Calculated properties

formula & symmetry & system & method & result \\
\hline
Ti3S4 & P63/m, No. 176 & (0001) surface plane, 5.0-Å-thick slab & GGA-PBEsol & surface energy 1.14 J/m² \\
zinc-blende GaN & F-43m & (110) surface, 11.1 Å film & GGA-PBEsol & surface energy 1.95 J/m² \\
Ta4C5 & I4/m, No. 87 & (001) surface plane, 6.6-Å-thick slab & GGA-PBE & mean distance to the nearest neighbour 2.132 Å; distance between the film's outermost nuclei 4.760 Å; shortest distance between two atoms 2.077 Å \\
Sc6In2CN & Fm-3m & - & LDA & density of states within about 0.4 eV of the Fermi level 0.351 states/eV per atom \\